{"compound": "RhPdAs(10-10) surface", "space_group": "P-62m", "system": "11.1 Å film", "method": "DFT (PBEsol)", "work function φ [eV]": 4.78}
{"compound": "V2AuS4(100) surface", "space_group": "Imm2", "system": "4.7 Å film", "method": "HSE06 hybrid DFT", "work function φ [eV]": 4.91}